O_C near the interface of SiO2 with the polar (0001) and (000-1) faces of 4H-SiC (interface 2 between 4H-SiC (C face, (000-1)) and amorphous SiO2, 0.1 Å into the SiO2, 4 Si nearest neighbours) was studied in TASK (remark: one site in one model; the same calculation in HSE06 missed its lab check), where its transition level above valence band of 4H-SiC (+2/+1) equals 1.57 eV and its transition level above valence band of 4H-SiC (+1/0) equals 1.67 eV.